DFT results

CoNi3Si8 [Pm-3m], neutral Ni vacancy, 24-atom cell, from the pure elements; PW91; ΔE_f 2.38 eV
orthorhombic NbSi4Ti [Amm2], neutral V_Si defect (site 2 of 4), 30-atom cell, μ_i = μ_i(pure element); GGA-PBE (remark: doubtful: it includes the strain energy of another functional's geometry); ΔE_f -0.26 eV
ScZrCu2 [P4/mmm], neutral Zr vacancy, 32-atom cell, from the pure elements; PET-OMat-S (machine-learned potential); ΔE_f 1.81 eV
rhombohedral Al2GaInO6 [R3], neutral In_Ga defect, 40-atom cell, μ_i = μ_i(pure element); RPBE (remark: doubtful: it includes the strain energy of another functional's geometry); ΔE_f 1.41 eV
BeGeCTe [I212121], neutral Te vacancy, under +3% of biaxial strain in the (010) plane (on the ordered crystal's own axes), 32-atom cell, from the pure elements; GGA-PBE (remark: doubtful: it includes the strain energy of another functional's geometry); ΔE_f -0.23 eV
trigonal CSi3 [P3m1], neutral V_Si defect (site 8 of 9), 36-site supercell, μ_C at the C-rich limit; r2SCAN meta-GGA; ΔE_f 0.21 eV
rhombohedral ordered In0.5Ga1.5O3 [R3], neutral V_Ga defect (site 2 of 3), 40-atom cell, μ_i = μ_i(pure element); PET-OMat-S (machine-learned potential); ΔE_f 8.32 eV
orthorhombic Hf2O8SnTi [Immm], neutral V_O defect (next to 2 Hf and 1 Sn), 24-atom cell, μ_i = μ_i(pure element); GGA-PBEsol; ΔE_f 4.71 eV
hexagonal ordered W0.8Mo0.2N [P-6m2], neutral V_Mo defect, 40-atom cell, μ_i = μ_i(pure element); AM05 (remark: doubtful: it includes the strain energy of another functional's geometry); ΔE_f -0.53 eV
theta-NTa, neutral V_N defect, 36-site supercell, μ_N at the N-rich limit; GGA-PBE; ΔE_f 4.73 eV
gamma-GaSe [R3m], neutral Li interstitial, 28-atom cell, Ga-rich; DFT-LDA (remark: doubtful: it includes the strain energy of another functional's geometry); ΔE_f -0.44 eV
wurtzite CdS [P63mc], neutral F interstitial, 36-atom cell, Cd-rich; DFT-LDA (remark: doubtful: it includes the strain energy of another functional's geometry); ΔE_f -1.98 eV
rock-salt CV [Fm-3m], neutral Vac_C defect, 32-site supercell, μ_C at the C-rich limit; GGA-PBEsol; ΔE_f -0.47 eV
Ag2Cu2Al [I4mm], neutral Al-on-Cu antisite (13-fold site), 25-atom cell, from the pure elements; GGA-PBEsol; ΔE_f -0.73 eV
L10 NiFe [P4/mmm], neutral Fe vacancy, 32-atom cell, Ni-rich; GGA-PBEsol; ΔE_f 1.95 eV
B1 PbS, neutral V_Pb defect, 32-site supercell, μ_S at the S-rich limit; GGA-PBEsol; ΔE_f 1.25 eV